FrLiCdO2 [C2/m] | r²SCAN + SOC | valence-band spin splitting 0.00 meV | k-linear spin-splitting coefficient of the valence band 0.00 eV Å | conduction-band spin splitting Δ_c 0.00 meV | spin-splitting parameter α of the conduction band 0.00 eV Å
CaInAlS4 [Cmcm] | r²SCAN + SOC | valence-band spin splitting 0.00 meV | k-linear spin-splitting coefficient of the valence band 0.00 eV Å | conduction-band spin splitting Δ_c 0.00 meV | spin-splitting parameter α of the conduction band 0.00 eV Å
Rb2NaAgSe2 [Ibam] | r²SCAN + SOC | valence-band spin splitting 0.00 meV | k-linear spin-splitting coefficient of the valence band 0.00 eV Å | conduction-band spin splitting Δ_c 0.00 meV | spin-splitting parameter α of the conduction band 0.00 eV Å
TlOCl [Pmmn] | r²SCAN + SOC | valence-band spin splitting 0.00 meV | k-linear spin-splitting coefficient of the valence band 0.00 eV Å | conduction-band spin splitting Δ_c 0.00 meV | spin-splitting parameter α of the conduction band 0.00 eV Å
Ba2SrPoO6 [R-3] | r²SCAN + SOC | valence-band spin splitting 0.00 meV | k-linear spin-splitting coefficient of the valence band 0.00 eV Å | conduction-band spin splitting Δ_c 0.00 meV | spin-splitting parameter α of the conduction band 0.00 eV Å
CsAg2YCl6 [R3] | r²SCAN + SOC | valence-band spin splitting 53 meV | conduction-band spin splitting Δ_c 0.00 meV
InNb3(PO4)6 [R3] | r²SCAN + SOC | valence-band spin splitting 12 meV | k-linear spin-splitting coefficient of the valence band 0.20 eV Å | conduction-band spin splitting Δ_c 3 meV | spin-splitting parameter α of the conduction band 0.06 eV Å
Tl2GeCl4 [I4/mmm] | r²SCAN + SOC | valence-band spin splitting 0.00 meV | k-linear spin-splitting coefficient of the valence band 0.00 eV Å | conduction-band spin splitting Δ_c 0.00 meV | spin-splitting parameter α of the conduction band 0.00 eV Å
PN4H8I [P4/nbm] | r²SCAN + SOC | valence-band spin splitting 0.00 meV | k-linear spin-splitting coefficient of the valence band 0.00 eV Å | conduction-band spin splitting Δ_c 0.00 meV | spin-splitting parameter α of the conduction band 0.00 eV Å
AuBrF2 [C2/m] | r²SCAN + SOC | valence-band spin splitting 0.00 meV | k-linear spin-splitting coefficient of the valence band 0.00 eV Å | conduction-band spin splitting Δ_c 0.00 meV | spin-splitting parameter α of the conduction band 0.00 eV Å
C6H12BO4N2Br [P1] | r²SCAN + SOC | valence-band spin splitting 95 meV | conduction-band spin splitting Δ_c 0.00 meV
Ca3Be2TiSi2As6O20 [P-3c1] | r²SCAN + SOC | valence-band spin splitting 0.00 meV | k-linear spin-splitting coefficient of the valence band 0.00 eV Å | conduction-band spin splitting Δ_c 0.00 meV | spin-splitting parameter α of the conduction band 0.00 eV Å
Ca3MgSi2O8 [C2/c] | r²SCAN + SOC | valence-band spin splitting 0.00 meV | k-linear spin-splitting coefficient of the valence band 0.00 eV Å | conduction-band spin splitting Δ_c 0.00 meV | spin-splitting parameter α of the conduction band 0.00 eV Å
SrPdPt2O6 [Cmmm] | r²SCAN + SOC | valence-band spin splitting 0.00 meV | k-linear spin-splitting coefficient of the valence band 0.00 eV Å | conduction-band spin splitting Δ_c 0.00 meV | spin-splitting parameter α of the conduction band 0.00 eV Å
RbCaSbCl6 [P312] | r²SCAN + SOC | valence-band spin splitting 9 meV | conduction-band spin splitting Δ_c 270 meV
GeO2 [I-4m2] | r²SCAN + SOC | valence-band spin splitting 0.00 meV | conduction-band spin splitting Δ_c 0.00 meV